First-principles data

| compound | case | method | remark | atomic s spin population ρs in the PAW sphere [electrons] | p contribution to the atom's net spin in its projector augmented-wave (PAW) sphere [electrons] | spin-up minus spin-down d occupation in the atom's PAW sphere [electrons] |
|---|---|---|---|---|---|---|
| non-crystalline In–Ga–Zn oxide with [In]:[Ga]:[Zn] = 1:1:4 | Zn atom (neighbours O at 1.93, 1.96 and 2.01 Å; H at 1.75 Å; nearest metal Ga at 2.94 Å; 1.75 Å from the defect) at an O vacancy holding one H (charge 0; as H on metal; the missing O was bonded to 1 Ga and 2 Zn; nearest metals Ga at 1.9 Å, Zn at 2.0 Å, Zn at 2.3 Å, In at 2.8 Å and Zn at 3.5 Å) | LAK on r²SCAN geometries | a learned potential made the glass; it may ionize in a larger cell; this form is never the stable one in HSE06 | 0.002 | 0.003 | 0.002 |